{"formula": "amorphous phase of InGaZnO4", "case": "reaction In-O + HCl → In-Cl + H-O of one molecule with one In-O bond, a single bond of length 2.12 Å selected for low TS energy, target In bound to 6 O, departing O bound to 1 Zn plus 2 In at 116° and 138° from the bond", "xc": "PBE0-D3(BJ) on r2SCAN+rVV10 geometries", "remark": "a learned potential made the glass", "computed Eg(Γ) before the molecule arrives [eV]": 3.24}